Simulation summary

According to r2SCAN+rVV10, the band of the antisymmetric deformation of CH3 bonded to Si (6 modes per cell) at the reacting site after the step O-H* + SiMe3(NMe2) → O-SiMe3* + HNMe2 on α-quartz SiO₂(0001) covered with geminal silanols at a density of 9.7 nm⁻² (in-plane cell area of 1.4 nm²) (remark: such values missed their lab check in r2SCAN+rVV10; the product may have lower forms) has a ν̃_harm of the band's lowest-wavenumber component of 1435 1/cm and a position of the band's highest-lying mode in the harmonic approximation of 1459 1/cm. According to r2SCAN+rVV10, the band of the symmetric C-H stretch of CH3 bonded to C (2 modes per cell) at the reacting site after the step ZnEt2 → ZnEt* + Et* on uncovered (0001) face of ruthenium (in-plane cell area of 1.0 nm²) (remark: such values missed their lab check in r2SCAN+rVV10; the product may have lower forms) has a ν̃_harm of the band's lowest-wavenumber component of 2981 1/cm and a position of the band's highest-lying mode in the harmonic approximation of 2992 1/cm.